1. amorphous WO3 network, one H2 molecule, transition state at a single cell's bottleneck: centre to nearest atom of the empty glass 3.17 Å, shortest guest–glass separation H···O 3.09 Å: r2SCAN+rVV10 (remark: a learned potential made the glass; its cells are open ones, with large voids; a lower path may be missing; the top is approximate, as no saddle converged) net AIM charge on the molecule 0.01 e, intramolecular bond distance 0.744 angstrom, displacement of the most displaced atom of the amorphous host 0.06 angstrom, deformation energy of the glass 0.00 eV
2. amorphous GeS2, one CH4 molecule, at one cell's lowest site, centred 3.77 Å from the nearest atom of the undisturbed glass, closest contact H to S 3.24 Å, at rest: r2SCAN+rVV10 (remark: a learned potential made the glass) net AIM charge on the molecule 0.00 e, internuclear distance of the longest bond in the molecule 1.093 angstrom, displacement of the most displaced atom of the amorphous host 0.04 angstrom, deformation energy of the glass 0.00 eV